{"compound": "V_O with added H near the a-SiO2/a-InGaZnO4 interface", "system": "6.4 Å into the amorphous InGaZnO4 from interface 1", "method": "r2SCAN meta-GGA", "remark": "one site in one model; the defect moves or rebonds away from this site; a lower structure may be missing; the passivant doesn't stay bonded at the defect; includes a wider rearrangement of the stack; an unsure charge correction; its depth differs with its charge; not checked against measurements", "E_bind (> 0 if bound) relative to interstitial H 6.0 Å into amorphous InGaZnO4, E_F at VBM (a-InGaZnO4) [eV]": -0.29, "E_b (positive if bound) vs. interstitial H 6.0 Å into amorphous InGaZnO4, E_F at mid-gap of amorphous InGaZnO4 [eV]": -0.29, "H binding energy relative to interstitial H 6.0 Å into a-InGaZnO4, positive if bound, E_F at the CBM of a-InGaZnO4 [eV]": -0.29}